DFT results

compound & case & theory & remark & intensity-weighted average harmonic wavenumber [cm⁻¹] \\
\hline
α-cristobalite SiO2(101) with 4.9 single silanols per nm² & band of the bend of OH bonded to Si (mixed with the Si-O stretch of OH bonded to Si; motion of the slab's own bonds; 2 modes per cell) at the reacting site before the step O-HfI3* + H → O-HfI2* + HI (earlier: HfI4 binds at O-H and loses I as HI), 1.6 nm² cell & r2SCAN+rVV10 & such values missed their lab check in r2SCAN+rVV10; less sure, as it couples to atoms that were held & 870 \\